First-principles data

| Formula | Symmetry | Theory | Splitting of the top two valence bands [eV] |
|---|---|---|---|
| Rb$_2$MgH$_3$F | Immm | r2SCAN meta-GGA | 0.68 |
| Sn$_3$PS$_4$F$_3$ | R3 | r2SCAN meta-GGA | 0.11 |
| Rb$_4$B$_9$Se$_9$ | P$\bar{1}$ | r2SCAN meta-GGA | 0.05 |
| Ga2S3 | R-3m | r²SCAN+rVV10 | 0.06 |
| Li2Sc2HfS6 | C2/m | r2SCAN meta-GGA | 0.00 |
| Na2PdO2 | Immm | r2SCAN meta-GGA | 0.93 |
| NaAgCu$_2$F$_8$ | I$\bar{4}$ | r2SCAN meta-GGA | 0.64 |
| C$_{10}$H$_7$BF$_2$N$_2$O$_2$ | P$\bar{1}$ | r²SCAN+rVV10 | 0.22 |